Computed values

formula; system; theory; remark; non-dissociative adsorption energy (negative if bound) [eV]
a-SiO₂ with a surface OH coverage of 4.1 per nm²; "Mo(CO)6 adsorbed on a full inhibitor layer of trimethoxy(phenyl)silane (bound by SiPh(OMe)3 + H* → SiC8H11O2* + CH4O; 2.1 per nm²), less one molecule per cell,, 1.45 nm² supercell"; rev-vdW-DF2//r2SCAN+rVV10; "not checked against measurements; one patch of a glass that a learned potential made; the reference layer relaxed to a lower form; the slab has a lower form"; -0.66
clean Ru(0001); "RuO4 adsorbed on a full inhibitor layer of trimethoxy(propyl)silane (bound by Si(nPr)(OMe)3 → SiC6H15O3* + ½ H2; 1.9 per nm²), less one molecule per cell,, 1.57 nm² supercell"; rev-vdW-DF2//r2SCAN+rVV10; "not checked against measurements; its electronic state is in doubt"; -4.20
β-Si₃N₄(0001) surface with OH and NH densities of 6.0 and 6.0 nm⁻², respectively; bis(cyclopentadienyl)dihydridomolybdenum adsorbed, 1.50 nm² supercell; rev-vdW-DF2//r2SCAN+rVV10; "not checked against measurements; the slab has a lower form"; -0.74
clean W(110); "bis(cyclopentadienyl)dihydridomolybdenum adsorbed on a full inhibitor layer of acetylacetone (enol) (bound by Hacac → C5H7O2* + ½ H2; 2.7 per nm²), 1.48 nm² supercell"; r2SCAN+rVV10; not checked against measurements; -0.58
a-Al₂O₃ with a surface OH coverage of 7.2 per nm²; "MoO2Br2 adsorbed on a full inhibitor layer of (dimethylamino)trimethylsilane (bound by SiMe3(NMe2) + H* → SiC3H9* + C2H7N; 2.7 per nm²), less one molecule per cell,, 1.11 nm² supercell"; rev-vdW-DF2//r2SCAN+rVV10; "not checked against measurements; one patch of a glass that a learned potential made; the slab has a lower form"; -1.22
a-HfO₂ with a surface OH coverage of 6.7 per nm²; "HfCl4 adsorbed on a full inhibitor layer of benzenethiol (bound by PhSH + OH* → C6H5S* + H2O; 4.2 per nm²), 1.19 nm² supercell"; r2SCAN+rVV10; "not checked against measurements; includes a rearrangement of the surface; one patch of a glass that a learned potential made"; -0.58
clean Mo(110); "dicarbonyl(methylcyclopentadienyl)(nitrosyl)molybdenum adsorbed on a full inhibitor layer of (dimethylamino)trimethylsilane (bound by SiMe3(NMe2) → SiC5H14N* + ½ H2; 2.0 per nm²), 1.54 nm² supercell"; r2SCAN+rVV10; "not checked against measurements; it binds more strongly between the inhibitors"; -0.53
clean Cu(111); "(cyclopentadienyl)tris(dimethylamido)hafnium adsorbed on a full inhibitor layer of 1-octanethiol (bound by OctSH → C8H17S* + ½ H2; 6.1 per nm²), less one molecule per cell,, 1.48 nm² supercell"; optB88-vdW//r2SCAN+rVV10; not checked against measurements; -0.81